formula  space group  case  functional  remark  result
MgO  -  defect pair of B replacing Mg and Ti replacing Mg, charge +2, spin 1/2, about C1 symmetry, nucleus: Ti with 6 O at 1.97 to 2.15 Å, part of the defect and with the most spin  r2SCAN on HSE06 geometries  not checked against measurements  quadrupole coupling eQVzz/h of ⁴⁷Ti 35.4 MHz
ordered Hf0.5Zr0.5O2  Pc, No. 7  defect pair of Ti replacing Hf and H in an interstitial position, polar orthorhombic phase, Hf and Zr in alternate (001) planes, charge -2, spin 1/2, about C1 symmetry, nucleus: Ti with 7 O at 2.05 to 2.51 Å, part of the defect and with the most spin  r2SCAN on HSE06 geometries  not checked against measurements  quadrupole coupling eQVzz/h of ⁴⁷Ti 44.2 MHz
tetragonal O3SrTi  I4/mcm, No. 140  Mo replacing Ti, charge 0, spin 1, about C4h symmetry, nucleus: Ti with 6 O at 1.88 to 1.99 Å, 3.9 Å from the atom with the most spin, mean of 2 alike  DD-PBE0 on HSE06 geometries  not checked against measurements; some of the distortion may be the host's own  quadrupole coupling eQVzz/h of ⁴⁷Ti -10.9 MHz
Ge  -  Ti in an interstitial position, at the measured lattice, charge +2, spin 1, about C3v symmetry, nucleus: Ti with 10 Ge at 2.57 to 2.93 Å, part of the defect and with the most spin  hybrid DFT (HSE06)  not checked against measurements  quadrupole coupling eQVzz/h of ⁴⁷Ti 17.8 MHz; field-gradient asymmetry η 0.00
4H-CSi  -  defect pair of Cl replacing C and Ti replacing Si, 4H polytype, charge +2, spin 1/2, on the quasi-cubic site of C and the quasi-cubic site of Si, about Cs symmetry, nucleus: Ti with 4 C at 1.96 to 2.34 Å, 1 Cl at 2.42 Å and 1 Si at 2.62 Å, part of the defect and with the most spin  hybrid DFT (HSE06)  not checked against measurements  quadrupole coupling eQVzz/h of ⁴⁷Ti 51.6 MHz; field-gradient asymmetry η 0.52
monoclinic HfO2  P21/c, No. 14  defect pair of Sn replacing Hf and Ti replacing Hf, charge +1, spin 1/2, about C1 symmetry, nucleus: Ti with 7 O at 1.89 to 2.24 Å, part of the defect, 2.06 Å from the atom with the most spin  r2SCAN on HSE06 geometries  not checked against measurements  quadrupole coupling eQVzz/h of ⁴⁷Ti 10.6 MHz
rutile (O2Ti)  -  defect pair of Al replacing Ti and F replacing O, charge -1, spin 1/2, about C1 symmetry, nucleus: Ti with 6 O at 1.88 to 2.06 Å, 2.89 Å from the atom with the most spin  hybrid DFT (HSE06)  not checked against measurements  quadrupole coupling eQVzz/h of ⁴⁷Ti 15.9 MHz; field-gradient asymmetry η 0.22
zircon-type HfO4Si  -  Ti replacing Hf, charge +1, spin 1/2, about C1 symmetry, nucleus: Ti with 7 O at 1.93 to 2.23 Å, part of the defect, 2.82 Å from the atom with the most spin  hybrid DFT (HSE06)  not checked against measurements  quadrupole coupling eQVzz/h of ⁴⁷Ti 30.9 MHz; field-gradient asymmetry η 0.16